DFT-r2SCAN run on YSc2In3N6 (P4mm), neutral indium on the yttrium site, pure-element reservoirs, 48-atom supercell finished: defect formation enthalpy ΔHf = 3.88 eV
DFT-r2SCAN run on Pd2F5 (P-1) finished: a-axis length = 5.059 angstrom, length of lattice vector b = 5.969 angstrom, cell parameter along the c axis = 6.941 angstrom
r2SCAN+rVV10 run on NbMoSe2Te2 (P-6m2), Fe substituting for Nb, 1 in 4 finished: a-axis length = 3.473 angstrom, cell parameter along the c axis = 13.49 angstrom
HISS run on (11-20)-oriented SrNiTeO6 surface (P312), t_film = 7.5 Å (remark: doubtful: the cells may be in different spin or electronic states, so their differences needn't come from the stated change) finished: electron affinity χ = 5.39 eV
PET-OMat-S (machine-learned potential) run on Pt2Pd2Sn (C2/m) (remark: without LO-TO splitting) finished: highest phonon wavenumber at q = 0 (without LO–TO splitting) = 178 cm-1
r2SCAN+rVV10 run on chalcopyrite CdSiAs2 (I-42d), iron-on-silicon substitution, 25% Fe substitution finished: total spin moment per cell = 4 μ_B, largest single-site spin moment (m_max) = 3.320 μ_B
PET-OMAD-S (machine-learned potential) run on NbMo15 (Pm-3m), neutral B interstitial, 32-atom cell, Nb-rich finished: defect formation enthalpy ΔHf = 1.55 eV
RS-DDH run on Pm2O3 (P-3m1), neutral promethium vacancy, supercell of 30 atoms (remark: 4f levels left out; 4f moments left out) finished: computed largest spacing between adjacent energy levels near the Fermi level = 3.709 eV, computed energy separation between the highest filled and lowest empty states = 1.672 eV, total spin moment per cell = 3 μ_B, largest single-site spin moment (m_max) = 0.669 μ_B
DFT-r2SCAN run on ordered Zn0.25Cd0.75S0.25Se0.5Te0.25 (Amm2) finished: GH = 17.26 GPa, Hill Young's modulus EH = 46.51 GPa, highest Γ-point phonon frequency of the simulation cell = 244.7 cm-1, mixing energy relative to Cd4SSe2Te and Zn4SSe2Te in the Amm2 structure = 45.60 meV/atom, isotropic Poisson ratio (VRH) = 0.347, polycrystalline longitudinal elastic wave velocity vl = 3.698 km/s
DFT-HSE06 run on Cd3HgTe4 (P3m1), (11-20) surface, 11.5 Å film finished: electron affinity χ = 3.85 eV
r2SCAN+rVV10 run on α-V2O5 (Pmmn), As substituting for O (1-fold site), 1 in 20 finished: total spin moment per cell = 5 μ_B, largest single-site spin moment (m_max) = 0.964 μ_B
rev-vdW-DF2 run on LiWF6 (Fm-3m) (remark: doubtful: the average over energy may be far from the value at the Fermi level itself, and can even change the other way) finished: electronic density of states near the Fermi level (within about 0.4 eV) = 0.973 states/eV per atom